## ThNiSi (space group No. 109)
r2SCAN results
CIELAB lightness: 77
colour parameter a*: 0.00
CIE b*: 3
chroma C*: 3

## VIr₂Pt (space group No. 123)
r2SCAN results
imaginary part of the interband dielectric function at 0.5 eV: 74
imaginary part of the interband dielectric function at 0.75 eV: 34
imaginary part of the interband dielectric function at 1 eV: 43
imaginary part of the interband dielectric function at 1.25 eV: 40
imaginary part of the interband dielectric function at 1.5 eV: 36
imaginary part of the interband dielectric function at 2 eV: 52

## Ba₂Mg₂GeSi (space group No. 187)
r2SCAN results
m_e* in the ab plane: 0.18 m0
effective electron mass in the c direction: 0.92 m0

## C₈H₁₁Cl₂CuN₂ (space group No. 2)
r2SCAN+rVV10 results
E above hull: 203 meV per atom
E_coh per atom: 4.51 eV/atom
calculated density: 1.88 g/cc

## Ca₆Ga₂Al (space group No. 71)
r2SCAN results
net spin moment: 0.04 Bohr magnetons per atom

## Ba₂Ge₅Si₃O₁₈ (space group No. 174)
r2SCAN results
Ba-site V_zz: 15.7 ×10²¹ V/m²
η of the EFG at Ba: 0.00
magnitude of e²qQ/h at the Ba site: 89.4 MHz
max. NQR freq. (Ba): 44.7 MHz
Si-site V_zz: 3.05 ×10²¹ V/m²
η of the EFG at Si: 0.46

## Ti₃Ag (space group No. 129)
r2SCAN results
width of the photon-energy range with hyperbolic dispersion: 0.00 eV
mean imaginary dielectric constant ε₂ due to interband transitions at wavelengths of 800 to 2500 nm: 42

## La2RuAuIn (space group P21/m)
r2SCAN results
worst-axis ρ_0λ: 30.1 ×10⁻¹⁶ Ω m²

## BaSrMg₆ (space group No. 38)
r2SCAN results
real part of the dielectric function at 633 nm: -13
ε″(633 nm): 7.4

## Sc5Ir4Au (space group P4/mmm)
r2SCAN results
E_f: -1.07 eV/atom

## rock-salt RhH
r2SCAN + spin-orbit coupling results
magnetization due to electron spin: 0.53 T

## Ti₆ZnSe₂ (space group No. 189)
r2SCAN results
V/N: 16.0 Å³/atom

## RbTa₃O₆(SeO₃)₂ (space group No. 164)
r2SCAN results
hole effective mass in the ab plane: 1.9 m0

## Mn3Co5 (space group Cmmm)
r2SCAN results
net spin moment: 2.26 Bohr magnetons per atom

## LaP₇ (space group No. 14)
r2SCAN shifted to the HSE06 gap results
refractive index n at 21° from [100] (λ = 589 nm): 3.86
refractive index at 589 nm at 19° to the c axis: 4.22
n_b(589 nm): 4.25

## LaOsSi (space group No. 129)
r2SCAN results
reflectance at 450 nm: 42 %
reflectance at 550 nm: 41 %
reflectance at 633 nm: 42 %
reflectance at 650 nm: 40 %

## ZrCrB₄ (space group No. 65)
r2SCAN results
incompressibility: 247 GPa

## joegoldsteinite (MnCr₂S₄)
r2SCAN + spin-orbit coupling results
m_orb(Cr) for M ∥ a: -0.019 μ_B

## AgTa₄Te₈ (space group No. 166)
r2SCAN+rVV10 results
reflectance at 450 nm: 30 %
reflectance at 550 nm: 31 %
reflectance at 633 nm: 37 %
reflectance at 650 nm: 39 %

## CaBiSe₂F (space group No. 129)
r2SCAN+rVV10 results
hole effective mass in the ab plane: 0.13 m0

## Pd₇InSb₂As₂ (space group No. 139)
r2SCAN results
imaginary part of the interband dielectric function at 3 eV: 9.5
imaginary part of the interband dielectric function at 5 eV: 4.6

## Sc₅NbZn₄ (space group No. 123)
r2SCAN results
imaginary part of the interband dielectric function at 3 eV: 12
imaginary part of the interband dielectric function at 5 eV: 6.9

## Sc₂Te₃ (space group No. 2)
r2SCAN shifted to the HSE06 gap + spin-orbit coupling results
refractive index at 589 nm nearly normal to the ab plane: 3.83
refractive index n at 39° from [100] (λ = 589 nm): 4.27
refractive index n at 9° from [010] (λ = 589 nm): 4.33

## LaNiAl5 (space group P4/mmm)
r2SCAN results
CIELAB lightness: 79
colour parameter a*: -3
CIE b*: -4
chroma C*: 5

## CrSCl (space group R3m)
r2SCAN+rVV10 results
V/N: 19.8 Å³/atom

## C₆H₄PbS₂ (space group No. 14)
r2SCAN+rVV10 results
per-atom electron population of the occupied S(3p) states: 4.4
occupied S 3p band center relative to the valence band maximum: -2.84 eV

## Cr8O21 (space group P-1)
HSE06 results
calculated band gap: 2.60 eV

## SrAs₂ (space group No. 14)
r2SCAN+rVV10 results
V/N: 27.2 Å³/atom

## ZnRuSbO₆ (space group No. 102)
r2SCAN results
absolute local spin moment on Ru including SOC: 1.53 μ_B

## Sr₃PdSn₃Bi₂ (space group No. 189)
r2SCAN+rVV10 results
minimum Pd–Sn interatomic distance: 2.91 angstrom
minimum Sr–Pd interatomic distance: 3.21 angstrom
minimum Sn–Bi interatomic distance: 3.31 angstrom

## LaRhAl (space group Pbcm)
r2SCAN results
V/N: 21.4 Å³/atom

## Ba₃Zn₂Al₄ (space group No. 12)
r2SCAN results
ħω_p: 2.30 eV
root-mean-square Fermi velocity: 3.55 ×10⁵ m/s
product of electrical resistivity ρ and carrier mean free path λ: 35.7 ×10⁻¹⁶ Ω m²
ħω_p,min: 1.80 eV
largest intraband plasma frequency: 2.68 eV
product of bulk resistivity and mean free path (ρ_0λ) along the optimal axis: 25.7 ×10⁻¹⁶ Ω m²